Computed values

Within PBEsol, ordered Mg0.75Zn0.25S (P4/mmm, No. 123) (at 6 GPa) is found to have a ΔH relative to R-3m of -0.80 meV/atom.